crystal & space group & system & functional & remark & result \\
\hline
TiSTe & P-6m2 & at 6 GPa & r2SCAN+D3(BJ) & - & unit-cell edge length a 3.383 Å; c lattice constant 12.31 Å; theoretical density 5.649 g/cm^3; avg. NN distance rNN 2.575 Å; shortest S–neighbor distance in the first coordination shell 2.436 Å; longest S bond length in the first coordination shell 2.436 Å \\
Eu3Mg2Cu2P4 & No. 164 & using the Ba3Mg2Cu2P4 cell parameters & r2SCAN & - & net spin moment 1.91 Bohr magnetons per atom \\
ZrPt2Ga & No. 194 & - & HSE06 & - & volume 17.1 A^3/atom \\
ordered AlP0.6As0.4 & No. 160 & ε_biax = +2.4% in the (0001) plane & r2SCAN & - & volume 22.2 A^3/atom \\
RbVSe2 & No. 119 & - & PBEsol & - & polycrystalline longitudinal elastic wave velocity vl 3.427 km/s; speed of sound (shear waves, polycrystal) 1.842 km/s; Debye temperature from elastic constants 203.2 K \\
CsCl-type NiMn & - & +1.5% uniaxial strain parallel to [001] & r2SCAN & without LO-TO splitting & highest phonon wavenumber at q = 0 (without LO–TO splitting) 263 cm⁻¹ \\
RbBe2F5 & No. 5 & sheared by +2.25% between the [001] and [010] axes & r2SCAN & without LO-TO splitting & highest phonon wavenumber at q = 0 (without LO–TO splitting) 971 cm⁻¹ \\
CuO & P42/mmc & -2.4% uniaxial strain along [001] & r2SCAN & - & ρ0λ within the basal plane 15.92 10⁻¹⁶ Ω m²; ρλ along the c-axis 8.098 10⁻¹⁶ Ω m²; energy difference ΔE with respect to the unstrained lattice 5.144 meV atom⁻¹; σ (uniaxial, tension positive) -6.361 GPa \\